Simulation summary

At the PBEsol level, magnesite (MgCO3) (-0.75% isotropic strain within the (0001) plane) shows a perpendicular strain ε⊥ along the (0001) normal of 0.620 %.

At the HSE06 level, WAs2 (space group C2/m, No. 12) (-1.2% isotropic strain within the (010) plane) shows a density of states within about 0.2 eV of the Fermi energy of 0.226 states/eV per atom, a strain energy per atom of 6.101 meV atom⁻¹ and an average in-plane normal stress (+ tensile, − compressive) of -4.851 GPa.

According to PBEsol, Hf4N2AsTe (space group P-6m2, No. 187) (remark: without LO-TO splitting) has a highest-frequency Γ mode without LO–TO splitting of 492 cm-1.

At the PBEsol level, Sc2AlN3 (space group Immm) (at 4 GPa) shows a first-shell N bond distance (max.) of 2.217 Å and a (V − V0)/V0 of -1.725 %.